crystal  space group  functional  result
LaPtIn4  Cmcm  DFT-r2SCAN  calculated density 9.10 g/cc; energy above the lowest-energy combination of other phases -17 meV per atom; cohesive energy of the solid 3.90 eV atom⁻¹; D(EF) 0.31 per eV per atom
Pt2SnBi3  Pm  r2SCAN+rVV10  calculated density 12.32 g/cc; energy above the lowest-energy combination of other phases 21 meV per atom; cohesive energy of the solid 4.21 eV atom⁻¹; D(EF) 0.28 per eV per atom
LiLa(CN2)2  P21/m  DFT-r2SCAN  calculated density 3.67 g/cc; energy above the lowest-energy combination of other phases -4 meV per atom; cohesive energy of the solid 5.86 eV atom⁻¹
Ca3Tl4  R-3  DFT-r2SCAN  calculated density 7.75 g/cc; energy above the lowest-energy combination of other phases 15 meV per atom; cohesive energy of the solid 2.53 eV atom⁻¹; D(EF) 0.49 per eV per atom